{"formula": "a-InGaZnO4 at a low density of 4.75 g/cm³", "case": "O atom (bonded to 1 In, 1 Ga and 1 Zn; 3.81 Å from the defect) at an O vacancy (charge 0; the missing O was bonded to 3 In; nearest metals In at 1.9 Å, In at 2.0 Å, In at 3.0 Å, Zn at 3.3 Å and In at 3.6 Å)", "xc": "DFT-r2SCAN", "remark": "such values missed their lab check; a learned potential made the glass", "C_Q(¹⁷O) [MHz]": 4.95, "ηQ": 0.30}